compound	case	method	¹⁴N HFC principal value Aii (lowest in magnitude) [MHz]	principal component of A(¹⁴N) with the second-largest magnitude [MHz]	¹⁴N hyperfine A-tensor eigenvalue with the largest absolute value [MHz]	core spin-polarisation contribution to the ¹⁴N Fermi contact term [MHz]
AlN	zirconium–zirconium defect pair (Zr_Al–Zr_Al), charge +1, spin 1/2, about Cs symmetry, nucleus: N with 2 Al at 1.85 to 1.87 Å and 2 Zr at 2.06 to 2.07 Å, 2.06 Å from the atom with the most spin	HSE06 hybrid DFT	-3.64	3.71	-4.26	-1.02